DFT results

gas-phase reaction Rh(MeCp)(chd) → Rh(MeCp) + chd, chd: 1,3-cyclohexadiene by PBE0-D3(BJ) → r_min(Rh–C), leaving ligand, reactant 2.088 angstrom, longest Rh-C contact to the leaving ligand before dissociation, in the reactant 2.123 angstrom, total bond order to the leaving ligand (Wiberg-Mayer analysis) 1.84, total Bader charge of the departing ligand in the reactant complex -0.22 e, electronic dissociation energy to unrelaxed fragments 522 kJ mol⁻¹
gas-phase reaction RhCl(cod) → RhCl + cod, cod: 1,5-cyclooctadiene by PBE0-D3(BJ) → r_min(Rh–C), leaving ligand, reactant 2.048 angstrom, longest Rh-C contact to the leaving ligand before dissociation, in the reactant 2.118 angstrom, total bond order to the leaving ligand (Wiberg-Mayer analysis) 2.27, total Bader charge of the departing ligand in the reactant complex 0.07 e, electronic dissociation energy to unrelaxed fragments 446 kJ mol⁻¹